DFT results

r2SCAN meta-GGA gives InBP<sub>2</sub>O<sub>8</sub> in I-4 an energy of formation of -2.29 eV/atom.
r2SCAN+D4 gives Lu<sub>2</sub>OBrCl<sub>5</sub> in Cm an energy of formation of -2.27 eV/atom.
optB86b-vdW predicts that Ca2C2AsN3 in C2 has an energy of formation of -0.43 eV/atom.
r2SCAN meta-GGA predicts that NaScF<sub>4</sub> (sodium scandium tetrafluoride) in P4/nbm has an energy of formation of -3.82 eV/atom.
r2SCAN+rVV10 predicts that K2NaLi2Bi4 in I4/mmm has an energy of formation of -0.46 eV/atom.
r2SCAN+rVV10 gives NaBP2O7 in Cmce an energy of formation of -2.44 eV/atom.
r2SCAN meta-GGA predicts that the Sc-Zr-Ir compound Sc<sub>2</sub>Zr<sub>5</sub>Ir<sub>3</sub> in P4/mbm has an energy of formation of -0.67 eV/atom.
r2SCAN meta-GGA predicts that the Pa-Sc-Cd compound PaSc<sub>3</sub>Cd<sub>4</sub> in Im-3m has an energy of formation of -0.07 eV/atom.
r2SCAN+rVV10 gives TeSeO4 in P21 an energy of formation of -0.92 eV/atom.
r2SCAN meta-GGA gives Pd<sub>2</sub>AgH<sub>2</sub> (palladium silver hydride) in P3m1 an energy of formation of -0.08 eV/atom.
HSE06 hybrid DFT gives Sr2Ca in Pnma an energy of formation of 0.01 eV/atom.
In the lab, PbCl2 (Pnma) shows a formation enthalpy of -85.9 kcal/mol (single crystal, 298 K, emf). r2SCAN+rVV10 predicts that cotunnite (lead chloride) in Pnma has an energy of formation of -1.45 eV/atom.